{"compound": "monoclinic LaLu3Co2Sn5", "space_group": "Cm", "method": "HSEsol", "mean atomic volume [Å^3/atom]": 22.3}
{"compound": "Zr5Ga3", "space_group": "I4/mcm", "method": "PET-OMAD-S (machine-learned potential)", "mean atomic volume [Å^3/atom]": 19.3}
{"compound": "monoclinic Sr2Ru3O8", "space_group": "C2/m", "system": "(110)-oriented surface, 10.8 Å thick film", "method": "r²SCAN", "E_surf [J/m²]": 0.96}
{"compound": "orthorhombic AgNCO", "space_group": "Cmcm", "system": "chromium incorporated on the silver sublattice, sublattice concentration 1/8", "method": "M05-2X", "total magnetic moment per cell [Bohr magnetons]": 5, "largest on-site spin moment [Bohr magnetons]": 4.214}
{"compound": "rhombohedral Ni2CuAl4", "space_group": "R-3m", "method": "optB88-vdW", "DOS within ~0.2 eV of EF [states/eV per atom]": 0.340}
{"compound": "monoclinic ordered Ga0.5Al0.5P", "space_group": "P2_1/m", "system": "(001)-oriented surface, 6.4 Å thick film", "method": "HSE", "ionization potential (IP) [eV]": 6.10}
{"compound": "rhombohedral La3YO6", "space_group": "R-3", "system": "zirconium incorporated on the lanthanum sublattice, sublattice concentration 1/12", "method": "r²SCAN", "lattice parameter a [Å]": 10.03, "cell length c [Å]": 11.80, "average nearest-neighbor distance at the 6-coordinate dopant site [Å]": 2.163, "change in cell volume per atom [%]": -2.136}
{"compound": "monoclinic Zn12In", "space_group": "C2/m", "system": "neutral indium-on-zinc antisite (site 3 of 3), supercell size: 26 atoms, chemical potential limit: In-rich", "method": "LDA", "remark": "doubtful: it includes the strain energy of another functional's geometry", "defect formation enthalpy ΔHf [eV]": -0.02}
{"compound": "triclinic Zr3Ti5PN7", "space_group": "P1", "system": "small pair separation", "method": "OFR2", "DOS within ~0.4 eV of EF [states/eV per atom]": 0.446}
{"compound": "cubic LuCu6O8", "space_group": "Fm-3m", "system": "silver incorporated on the copper sublattice, 16.7% Ag-doped", "method": "r²SCAN-L", "DOS within ~0.4 eV of EF [states/eV per atom]": 0.453}
{"compound": "La8Ru3Pt2", "space_group": "P-1", "system": "neutral Ru vacancy (7-fold site), 26-atom cell", "method": "r²SCAN", "avg. 1NN radial relaxation around the defect (+ outward, − inward) [Å]": 0.015, "maximum host-atom displacement [Å]": 0.296}
{"compound": "Cd6SSe2Te3", "space_group": "Pmm2", "system": "neutral Te-on-Se antisite, 24-atom cell, from the pure elements", "method": "MACE-MPA-0 (machine-learned potential)", "defect formation enthalpy ΔHf [eV]": 0.26}